Calculated properties

CH₂C(C)CH₂ dissociation into CH₂CCH₂ and atomic C on the Al-terminated (001) surface of θ-CuAl₂ by harmonic transition-state theory on rev-vdW-DF2 (remark: this method missed its lab check on barriers; the saddle has no imaginary mode on a rigid slab; a much lower path may exist) => log10 of the reverse rate constant in s⁻¹ at 300 °C, per site at unit coverages 2.6
O vacancy close to the Si(001)/Si₄O₅N₂ interface, 1.3 Å from interface 2 in a-Si₄O₅N₂, coordinated by 2 Si by TASK (remark: one site in one model; shallow levels aren't counted) => thermodynamically stable charge state across the entire band gap of Si 0.00 e